Calculations on Li3Mg2PaSe6 (space group #12) with r²SCAN yield a volume of 21.4 Å³/atom.